Compound; System; Theory; Remark; Result
reaction cyclo[C(CH3)N(CH3)SiHN(CH3)]* → SiHN(C(CH3)(NCH3))(CH3)* on Ir(111); -; harmonic transition-state theory on RPBE//rev-vdW-DF2; -; "log10 of the forward rate constant in s⁻¹ (200 °C) 4.8; log10 of the forward rate constant in s⁻¹ (300 °C) 6.3; log10 of the forward rate constant in s⁻¹ (400 °C) 7.4; log10 of the backward rate constant in s⁻¹ (300 °C) 4.4"
C vacancy near the interface of SiO2 on 4H-SiC(11-20); in 4H-SiC, 5.3 Å from interface 2, site coordinated by 4 Si; hybrid DFT (HSE06); "one site in one model; this method missed its lab check; includes rebonding"; mass-weighted displacement ΔQ between the charge states (0/-2) 5.6 amu^½ Å